r2SCAN+rVV10 gives UNiTlTe<sub>3</sub> [Cmcm, no. 63] a Ni–Te nearest-neighbor distance of 2.58 Å, a U–Te nearest-neighbor distance of 3.00 Å and a Tl–Te nearest-neighbor distance of 3.40 Å.